{"formula": "gas-phase insertion reaction of SiF2 with WF6 giving W(SiF3)F5", "xc": "ωB97X-D3(BJ) (ωB97X-V for some structures)", "S(TS) − S(separated reactants) at 298 K and 1 bar on the singlet spin surface [J/(mol K)]": -144.1, "zero-point vibrational energy contribution to the enthalpy of activation from separated reactants along the singlet path [kJ/mol]": 3.1}
{"formula": "dissociation of adsorbed CHC(C)O into adsorbed CC(C)O and H on Ru(10-15)", "xc": "rev-vdW-DF2", "remark": "not checked against measurements", "surface reaction energy ΔE, each adsorbate in its own cell [eV]": 0.02}
{"formula": "bare Cu(111)", "case": "reaction [C2H5O]* + HfCp(NMe2)3 → NMe2* + [C2H5O]Hf(C5H5)(NMe2)2 (HfCp(NMe2)3 = (cyclopentadienyl)tris(dimethylamido)hafnium) at a full inhibitor layer of ethanol (bound by EtOH → C2H5O* + ½ H2; 4.7 per nm²), less one molecule per cell,, 1.48 nm² cell, gas at 10 Pa", "xc": "transition-state theory on optB88-vdW//r²SCAN+rVV10", "remark": "not checked against measurements; with estimated vibrations", "Arrhenius activation energy of the gaseous product's desorption step, 250 °C [eV]": 1.10, "lg(k_des/s⁻¹) for gaseous product desorption, T = 250 °C": 8.0}
{"formula": "the gas-phase silylation SiH2Cl2 + SiH2Cl2 → SiH2ClSiHCl2 + HCl", "xc": "PW6B95-D3(BJ)//ωB97X-D3(BJ)", "remark": "not checked against measurements", "heat of reaction ΔH at 298 K [kJ/mol]": 96.6}